Calculated properties

cubic GaB3N4 [No. 215] was studied in WC (remark: doubtful: it includes the strain energy of another functional's geometry), where its energy of mixing from BN and GaN in the F-43m structure equals 335.5 meV/atom.